{"compound": "OH-terminated amorphous SiO2 (4.1 OH nm⁻²)", "system": "reaction [C2H3O2]* + RuCpEt(CO)2 → [C2H3O2]Ru(C5H5)Et(CO)* + CO (RuCpEt(CO)2 = dicarbonyl(cyclopentadienyl)(ethyl)ruthenium) at a full inhibitor layer of acetic acid (bound by AcOH + OH* → C2H3O2* + H2O; 3.4 per nm²), less one molecule per cell,, A = 1.45 nm², P = 10 Pa", "method": "transition-state theory on r²SCAN+rVV10", "remark": "not checked against measurements; an unconfirmed saddle; one patch of a glass that a learned potential made; the slab has a lower form; with estimated vibrations", "log10 of the net rate per site in s⁻¹, ignoring competing reactions (150 °C)": -22.8, "log10 of the net rate per site in s⁻¹, ignoring competing reactions (250 °C)": -18.7, "log10 of the net rate per site in s⁻¹, ignoring competing reactions (350 °C)": -15.8}
{"compound": "Ru(0001) with 1 ML of H in fcc hollow sites", "system": "reaction MoF6 → MoF5* + F*, A = 1.01 nm², P = 10 Pa", "method": "transition-state theory on rev-vdW-DF2//r²SCAN+rVV10", "remark": "this method missed its lab check on sticking probabilities; a structure isn't fully relaxed; another reaction may be faster; the product can fall back, so it assumes a further step that takes 1 s; the saddle may be that of another motion", "log10 of the net rate per site in s⁻¹, ignoring competing reactions (150 °C)": -25.8, "log10 of the net rate per site in s⁻¹, ignoring competing reactions (250 °C)": -22.9, "log10 of the net rate per site in s⁻¹, ignoring competing reactions (350 °C)": -20.8, "log10 of the net rate per site in s⁻¹, ignoring competing reactions (450 °C)": -19.3}
{"compound": "OH-terminated monoclinic HfO2(-111) (2.3 terminal and 2.3 bridging OH nm⁻²)", "system": "reaction Ru(EtCp)2 → Ru(EtCp)* + EtCp* (Ru(EtCp)2 = bis(ethylcyclopentadienyl)ruthenium), A = 1.31 nm², P = 10 Pa", "method": "transition-state theory on r²SCAN+rVV10", "remark": "this method missed its lab check on sticking probabilities; the product can fall back, so it assumes a further step that takes 1 s; with estimated vibrations", "log10 of the net rate per site in s⁻¹, ignoring competing reactions (150 °C)": -21.2, "log10 of the net rate per site in s⁻¹, ignoring competing reactions (250 °C)": -19.9, "log10 of the net rate per site in s⁻¹, ignoring competing reactions (350 °C)": -19.0, "log10 of the net rate per site in s⁻¹, ignoring competing reactions (450 °C)": -18.3}
{"compound": "bare CoSi2(111), ending in a Si-Co-Si trilayer", "system": "reaction Hf(NMe2)4 → C8H23HfN4* + H* (by C-H scission; Hf(NMe2)4 = tetrakis(dimethylamido)hafnium) at a full inhibitor layer of (dimethylamino)trimethylsilane (bound by SiMe3(NMe2) → SiC5H14N* + H*; 2.7 per nm²), 1.10 nm² cell, gas at 10 Pa", "method": "transition-state theory on optB88-vdW//r²SCAN+rVV10", "remark": "not checked against measurements; from a constrained structure, not a true saddle; the final products' energy is unknown; with estimated vibrations", "log10 of the net rate per site in s⁻¹, ignoring competing reactions (150 °C)": -45.4, "log10 of the net rate per site in s⁻¹, ignoring competing reactions (250 °C)": -38.4, "log10 of the net rate per site in s⁻¹, ignoring competing reactions (350 °C)": -33.6}
{"compound": "amorphous WO3 slab with a surface OH density of 4.1 per nm², modeling the native oxide on tungsten", "system": "reaction C5H13O2Si* + H2 → C5H14O2Si + H* at a full inhibitor layer of trimethoxy(propyl)silane (bound by Si(nPr)(OMe)3 + H* → SiC5H13O2* + CH4O; 2.0 per nm²), A = 1.46 nm², P = 10 Pa", "method": "transition-state theory on rev-vdW-DF2//r²SCAN+rVV10", "remark": "r2SCAN+rVV10 missed its lab check on layers' densities and losses; one patch of a glass that a learned potential made; the saddle covers only part of the step; with estimated vibrations", "log10 of the net rate per site in s⁻¹, ignoring competing reactions (150 °C)": -26.0, "log10 of the net rate per site in s⁻¹, ignoring competing reactions (250 °C)": -20.6, "log10 of the net rate per site in s⁻¹, ignoring competing reactions (350 °C)": -16.9, "log10 of the net rate per site in s⁻¹, ignoring competing reactions (450 °C)": -14.2}
{"compound": "bare Cu(111) slab", "system": "reaction Al(iBu)3 → Al(iBu)2* + iBu* (Al(iBu)3 = triisobutylaluminium), A = 1.48 nm², P = 10 Pa", "method": "transition-state theory on r²SCAN+rVV10", "remark": "this method missed its lab check on sticking probabilities; the product can fall back, so it assumes a further step that takes 1 s", "log10 of the net rate per site in s⁻¹, ignoring competing reactions (150 °C)": 1.5, "log10 of the net rate per site in s⁻¹, ignoring competing reactions (250 °C)": 1.4, "log10 of the net rate per site in s⁻¹, ignoring competing reactions (350 °C)": 1.2, "log10 of the net rate per site in s⁻¹, ignoring competing reactions (450 °C)": -0.2}
{"compound": "β-Si3N4(0001) surface terminated with 6.0 OH nm⁻² and 6.0 NH nm⁻²", "system": "reaction O-[C4H12NSi]* + MoCl5 → O-MoCl4* + [C4H12NSi]Cl at a full inhibitor layer of bis(dimethylamino)dimethylsilane (bound by SiMe2(NMe2)2 + H* → SiC4H12N* + C2H7N; 2.0 per nm²), A = 1.50 nm², P = 10 Pa", "method": "transition-state theory on rev-vdW-DF2//r²SCAN+rVV10", "remark": "not checked against measurements; an unconfirmed saddle; the separated products may be too high; the slab has a lower form; with estimated vibrations", "log10 of the net rate per site in s⁻¹, ignoring competing reactions (250 °C)": -31.0, "log10 of the net rate per site in s⁻¹, ignoring competing reactions (400 °C)": -24.2, "log10 of the net rate per site in s⁻¹, ignoring competing reactions (550 °C)": -19.9}
{"compound": "bare Co(0001) slab", "system": "reaction Mo(PhEt)2 → C16H19Mo* + H* (by C-H scission; Mo(PhEt)2 = bis(ethylbenzene)molybdenum), A = 1.47 nm², P = 10 Pa", "method": "transition-state theory on optB88-vdW//r²SCAN+rVV10", "remark": "r2SCAN+rVV10 missed its lab check on sticking probabilities; a higher saddle may lie on the way; a lower path may exist; a structure isn't fully relaxed; the adsorbed molecule has a nearly broken bond; with estimated vibrations", "log10 of the net rate per site in s⁻¹, ignoring competing reactions (150 °C)": 4.2, "log10 of the net rate per site in s⁻¹, ignoring competing reactions (250 °C)": 4.1, "log10 of the net rate per site in s⁻¹, ignoring competing reactions (350 °C)": 4.1, "log10 of the net rate per site in s⁻¹, ignoring competing reactions (450 °C)": 4.0}